Simulation summary

Compound	Space group	System	Theory	Remark	Result
amorphous InGaZnO4	-	Zn atom (bonded to 5 O; 2.49 Å from the defect) at interstitial H (charge +1; as a hydroxyl; nearest metals Ga at 2.3 Å, Zn at 2.5 Å, Zn at 2.5 Å, In at 2.6 Å and Zn at 2.7 Å)	r²SCAN	not checked against measurements; a learned potential made the glass; without the cell's charged background, about 0.2 eV higher per unit of positive charge; with the core hole its sign may differ	initial-state Zn 1s core-level shift (CLS) from the mean Zn binding energy in the defect-free film 0.15 eV; initial-state zinc 1s core-electron binding energy minus that of the same atom without the defect 0.12 eV
a free-standing (101) film of 4 cation layers cut from polar orthorhombic (Pca21) Hf0.5Zr0.5O2	-	polar axis c, Hf and Zr in alternate planes, 1×2 cell, with 1 × (O²⁻ added on the positive face and O²⁻ taken off on the negative face) per 74 Å² cell	r2SCAN+rVV10	not checked against measurements; it may have no barrier to the lower form; only metastable	film-center polar displacement along the bulk polar direction divided by the bulk polar displacement 106 %; in-plane polar displacement of cations relative to anions at the film centre (magnitude) 0.216 Å; polar shift of the cation sublattice against the anion sublattice at the slab center, toward the positive face 0.221 Å
hexagonal GaN	-	W<sub>i</sub>, N↑ − N↓ equivalent to 1 μB at q = +3 and 2 μB at q = +2, higher-lying local minimum at q = +3	HSE	the carrier changes its orbital on the way; such barriers missed their lab check, and real ones can be far lower	classical electron capture barrier at charge +3 from the configuration coordinate diagram 0.52 eV; Marcus electron-capture barrier, q = +3 0.60 eV; Marcus barrier for valence-band hole capture by the +2 charge state 0.18 eV
decomposition of surface-bound SiBr<sub>3</sub> to surface-bound SiBr<sub>2</sub> and bromine adatom on Mo(321)	-	-	harmonic transition-state theory on rev-vdW-DF2	this method missed its lab check on barriers; a reactant or product has no intact minimum; further bonds break past the saddle	decadic logarithm of the forward rate coefficient in s⁻¹ at 200 °C 12.1; decadic logarithm of the forward rate coefficient in s⁻¹ at 300 °C 12.2; decadic logarithm of the forward rate coefficient in s⁻¹ at 400 °C 12.3
N<sub>2</sub>H<sub>4</sub>* + O* → NH<sub>2</sub>NH* + OH* on W(110)	-	-	rev-vdW-DF2	the barrier may be too low, as DFT didn't follow the whole path	nitrogen-hydrogen distance in the activated complex (bond being broken) 1.40 Å; H-O separation at the saddle point for the nascent bond 1.12 Å; magnitude of the imaginary frequency at the transition state in the rigid-slab approximation 511 cm⁻¹; net QTAIM charge on the adsorbate in the transition state -1.06 e; zero-point energy contribution to the forward activation barrier -0.12 eV
O interstitial in a TaN(001)-electroded amorphous HfO<sub>2</sub> stack with 4.8 extra O atoms per nm² of area	-	in the electrode, 3.2 Å from interface 1, 8.0×10¹³ cm⁻²	r²SCAN	one site in one model	nearest-neighbour distance of the O atom (O–Ta) 1.99 Å; QTAIM atomic charge of O -1.27 e
hydroxylated m-ZrO<sub>2</sub>(-111) with 4.5 bridging OH groups per nm²	-	reaction O-HfCl3* + H2O → O-HfCl2(OH)* + HCl (co-reactant's ligand exchange; following O-H* + HfCl4 → O-HfCl3* + HCl; the grafted Hf is bonded to two O and one OH of the surface), in-plane supercell area 1.33 nm²	RPBE//r2SCAN+rVV10	not checked against measurements	adsorption energy of the reactant before it reacts (negative values mean binding) -0.71 eV; energy change on going from the separated reactants to the separated products 0.41 eV; reaction energy at the most stable site found, from separated reactants to separated products -0.01 eV
theta-Al<sub>2</sub>O<sub>3</sub>	-	N<sub>O</sub>, charge +2, spin 1/2, on the O site with 3 Al at a mean 1.83 Å, about C1 symmetry, nucleus: O with 3 Al at 1.73 to 1.87 Å, 2.7 Å from the atom with the most spin	r2SCAN on HSE06 geometries	-	¹⁷O quadrupolar coupling constant C<sub>Q</sub> 3.56 MHz; Voronoi atomic spin population ρ 0.025 electrons
Ni-terminated Ni<sub>2</sub>Si(100) surface (δ phase, cell edges b < a < c) dosed with NiCl<sub>2</sub> and then Si<sub>2</sub>H<sub>6</sub> during thermal ALD of Ni<sub>2</sub>Si	-	doses: 10 Pa for 2 s then 100 Pa for 10 s, with 5 s purges	a mean-field microkinetic model on rev-vdW-DF2 (worse than guessing on published processes)	this model missed its lab check; growth from the precursor alone may be false; some by-products' volatility is assumed; saturation is unsure, as dense layers rebuild the surface; rests on which adsorbates are assumed to crowd each other; the precursor would condense; by-products leave only because the model's crowding weakens their binding; near this end, growth may be false, as a reactant would probably just condense	T<sub>min</sub> of the ALD window (scan range 50–400 °C) 50 °C; upper bound of the ALD temperature window, 50–400 °C scan 50 °C
NiAl	Pm-3m, cubic	C bound to the Ni vacancy	PBEsol on rescaled r2SCAN geometries	not checked against measurements	base-10 logarithm of the number of vacancies per host atom needed to bind half of the carbon atoms at 100 °C -5.9; base-10 logarithm of the number of vacancies per host atom needed to bind half of the carbon atoms at 400 °C -3.5; base-10 logarithm of the number of vacancies per host atom needed to bind half of the carbon atoms at 800 °C -2.4
pristine Mo(110) against a β-Si<sub>3</sub>N<sub>4</sub>(0001) surface carrying 6.0 OH and 6.0 NH groups per nm²	-	initial uptake of dicarbonyl(methylcyclopentadienyl)(nitrosyl)molybdenum with no inhibitor, 10 Pa precursor partial pressure	transition-state theory on r2SCAN+rVV10 (no better than guessing on published processes)	this method missed its lab check on sticking probabilities; first steps on ideal surfaces, not a film's selectivity; the slab has a lower form; this approach missed its lab check on selectivity; uptake on Mo(110) may be too high; uptake on hydroxylated Si3N4 may be too high	orders of magnitude in uptake-rate ratio, Mo(110) over hydroxylated Si<sub>3</sub>N<sub>4</sub>, at 150 °C 14.4; orders of magnitude in uptake-rate ratio, Mo(110) over hydroxylated Si<sub>3</sub>N<sub>4</sub>, at 250 °C 12.8; orders of magnitude in uptake-rate ratio, Mo(110) over hydroxylated Si<sub>3</sub>N<sub>4</sub>, at 350 °C 11.7
Ge(110) with H termination away from the reaction site	-	reaction H2Se(g) → SeH* + H* (dissociative adsorption) at two bonded surface atoms (bare Ge and bare Ge), in-plane supercell area 1.36 nm²	transition-state theory on HSE06-D3(BJ)//r2SCAN+rVV10	r2SCAN+rVV10 missed its lab check on barriers	base-10 logarithm of the rate constant (s⁻¹) at 300 °C, with the adsorbed state as the initial state 10.6; base-10 logarithm of the rate constant (s⁻¹) at 400 °C, with the adsorbed state as the initial state 10.9; base-10 logarithm of the rate constant (s⁻¹) at 500 °C, with the adsorbed state as the initial state 11.1